First-principles data

Compound & Case & Functional & Remark & Result \\
\hline
monoclinic hafnia & complex of the oxygen self-interstitial and tungsten on the hafnium site (O_i–W_Hf), charge -1, spin 1/2, about C1 symmetry, nucleus: Hf with 8 O at 2.06 to 2.44 Å, 3.4 Å from the atom with the most spin & PBEsol on HSE06 geometries & hardly checked against measurements for such a metal; the isotropic part lacks core polarization & A_iso(¹⁷⁷Hf) 31.7 MHz; axial part (A∥ − A_iso)/2 of the ¹⁷⁷Hf hyperfine tensor 0.69 MHz \\
α-cristobalite SiO2(101) with 4.9 single silanols per nm² & band of the C-C stretch of CH bonded to two C and Zr (mixed with the bend of CH bonded to two C and Zr; the higher in wavenumber of 2 such; 2 modes per cell) at the reacting site after the step O-SiMe3* + ZrCp(NMe2)3 → O-Zr(C5H5)(NMe2)2* + SiMe3(NMe2) (earlier: SiMe3(NMe2) binds at O-H and loses NMe2 as HNMe2), 1.6 nm² cell & r2SCAN+rVV10 & such values missed their lab check in r2SCAN+rVV10; the product may have lower forms & harmonic vibrational frequency (intensity-weighted average) 1392 cm-1; harmonic frequency ω of the deuterated analog (D for H) 1362 cm-1 \\